Simulation summary

HSE06+SOC predicts that conduction electrons in monoclinic As₂Se₃ [No. 14] has a maximum S²σ/τ at 300 K of 18 ×10¹⁰ W/(m K² s), a maximum S²σ/τ at 600 K of 30 ×10¹⁰ W/(m K² s) and a maximum S²σ/τ at 900 K of 38 ×10¹⁰ W/(m K² s).

r²SCAN gives cubic HfNH [No. 216] (300 K) a median free path of the heat carriers of 110 nm, a median heat-carrier speed of 3.2 km s⁻¹ and a median τ of heat-carrying phonons of 28 ps.

r2SCAN and r2SCAN+rVV10 predicts that hexagonal NaSnP (sodium tin phosphide) [No. 186] has a high-frequency dielectric constant of 9.00, an ε_ionic of 4.30, a n of 3.00, a birefringence of 0.608, a reflectance R (hν < Eg) of 0.250 and an electronic polarizability αe of 13.1 Å³ per formula unit.

HSE06+SOC predicts that p-type transport in tetragonal K₃Ta(O₂)₄ [No. 121] (remark: The holes are so heavy that they may hop rather than move in bands, which the calculation assumes) has a thermopower at 600 K for a doping level of 1e+18 cm⁻³ of 797 uV/K, a thermopower at 600 K for a doping level of 1e+19 cm⁻³ of 598 uV/K, a thermopower at 600 K for a doping level of 1e+20 cm⁻³ of 400 uV/K and a thermopower at 600 K for a doping level of 1e+21 cm⁻³ of 202 uV/K.